[rev-vdW-DF2] CH2C(O)CHC(CH2)O adsorbed on Al/Ru-terminated RuAl(110): minimum bond length from adsorbed-species carbon to surface ruthenium = 2.13 Å, minimum bond length from adsorbed-species oxygen to surface aluminum = 1.92 Å, minimum bond length from adsorbed-species oxygen to surface ruthenium = 2.27 Å, longest intra-adsorbate C-C bond length = 1.47 Å, longest carbon-oxygen bond length in the adsorbate = 1.38 Å
[transition-state theory on r²SCAN+rVV10] Hf₂Si₂O₅N₂ in non-crystalline form, reaction Hf-O + NH3 → Hf-NH2 + H-O of one molecule with one Hf-O bond, single typical site: bond length 2.03 Å, Hf under attack with 5 O and 1 N neighbors, departing O with 1 Si and 2 Hf neighbors at 84° and 131° to the bond (remark: not checked against measurements; a learned potential made the glass; other bonds change too; may be several orders of magnitude too high; the search is unsure in glasses with a metal; includes the molecule's move from another atom, where it may react more easily; the attacked bond doesn't fully break; no tunnelling or back reaction): lg k at 25 °C (rate constant k in s⁻¹, reactant molecule already beside the bond) = -14.9
[TASK] N on O's site near the interface of amorphous Al2O3 on amorphous In3GaZn2O8, 6.9 Å into the amorphous In3GaZn2O8 from interface 1, at a site bonded to 1 Ga + 1 In + 2 Zn (remark: one site in one model; a metastable level in HSE06; the glass itself may hold the carrier; the same calculation in HSE06 missed its lab check): 0/-1 CTL referenced to the VBM of amorphous In₃GaZn₂O₈ = 0.21 eV
[ωB97X-D3(BJ)] activated complex in the gas-phase protolytic reaction between Zn(C₂H₅)(OH) and H₂O that yields Zn(OH)₂ and C₂H₆, singlet PES: length of the breaking Zn–C bond = 2.16 Å, MBO of the breaking Zn–C bond = 0.56, length of the breaking H–O bond = 1.24 Å, MBO of the breaking H–O bond = 0.43, forming Zn–O bond length = 2.00 Å, MBO of the forming Zn–O bond = 0.47
[harmonic transition-state theory on r²SCAN+rVV10//rev-vdW-DF2] the reaction HCOOH* → HCOO* + H* on Ru(0001) precovered with 9.8 O per nm², 1.02 nm² cell (remark: the same calculation in rev-vdW-DF2 missed its lab check on clean surfaces' barriers): log10 of the forward rate constant in s⁻¹ at 200 °C = 5.2, log10 of the forward rate constant in s⁻¹ at 300 °C = 6.4, log10 of the forward rate constant in s⁻¹ at 400 °C = 7.3, log10 of the backward rate constant in site⁻¹ s⁻¹ at 300 °C and unit coverages = 3.1
[HSE] monoclinic ZrO₂ [P2₁/c], carbon-for-oxygen substitution next to a carbon-for-oxygen substitution (C_O–C_O), charge +1, spin 1/2, on the O site with 3 Zr at a mean 2.09 Å and the O site with 3 Zr at a mean 2.09 Å, about C1 symmetry, nucleus: Zr with 6 O at 2.06 to 2.22 Å and 1 C at 2.38 Å, 2.38 Å from the atom with the most spin: local spin population from Voronoi analysis = 0.053 electrons, Ns↑ − Ns↓ in the atom's PAW sphere = 0.003 electrons, atomic d spin population ρd (PAW sphere) = 0.036 electrons, f-projected spin magnetization within the atom's PAW sphere = 0.001 electrons
[r²SCAN] a-InZnO (In:Zn = 1:2), O atom (bonded to 1 In and 3 Zn; 2.65 Å from the defect) at an O vacancy (charge +2; the missing O was bonded to 1 In and 3 Zn; nearest metals Zn at 2.0 Å, Zn at 2.1 Å, Zn at 2.5 Å, In at 2.8 Å and In at 2.9 Å) (remark: not checked against measurements; a learned potential made the glass; includes a lasting rearrangement of the glass; without the cell's charged background, about 0.2 eV higher per unit of positive charge; with the core hole its sign may differ): O 1s binding energy shift in the initial-state approximation, relative to the O mean in the pristine film = 0.46 eV, initial-state chemical shift of the O 1s XPS binding energy from the same atom's defect-free value = 0.36 eV
[r²SCAN+rVV10] (100)-cut slab of alpha-PbO₂-type GeO₂ (Pbcn) with 6 cationic layers and vacuum on both sides, indexing cell 4.3 Å × 5.3 Å × 4.8 Å, H₂O uptake of 1 per 25 Å² per side (remark: not checked against measurements; sensitive to the arrangement of H): absolute vacuum-level difference between the two surfaces = 0.00 eV, change in ionization potential relative to the bare film (from the bulk VBM, averaged over both surfaces) = -1.15 eV
[r²SCAN+rVV10] Ti substituting for Al at the coincidence interface of NiAl(110) with two sheets of graphene, substituting on the most open Al site, one solute atom per 1.04 nm², matched at 9:20 surface cells, rotated by 30°, graphene strained by 0.8% and -1.2% (remark: not checked against measurements; an idealized interface, with no sites tried inside the graphene): ΔE_seg from a substitutional site in bulk NiAl (negative = attractive) = 0.04 eV
[rev-vdW-DF2] decomposition of adsorbed SiI₃ to adsorbed SiI₂ and adsorbed I on silicon-terminated HfSi(210) (indexed with b < c < a) (remark: not checked against measurements; an adsorbate has partly split): reaction energy with each species adsorbed separately = -0.39 eV
[RPBE] Cu-for-Mo substitution at the (114)[1-10] symmetric tilt grain boundary in MoSi₂ with the C11b structure, solute coverage of one atom per 0.81 nm² (remark: not checked against measurements): minimum segregation energy over all sites, relative to a substitutional site in bulk MoSi₂ (negative if bound) = -1.59 eV
[r²SCAN+rVV10 with HSE06 band edges] 1T-HfS₂ [P-3m1], platinum in an interstitial position (Ptᵢ) (remark: a lower state may be missing; not converged with the cell's size; spin-orbit coupling matters here, and is left out; less sure for a partly filled d or f shell): (3+/2+) defect level above the top of the valence band = 0.56 eV, (3+/2+) defect level below the bottom of the conduction band = 1.30 eV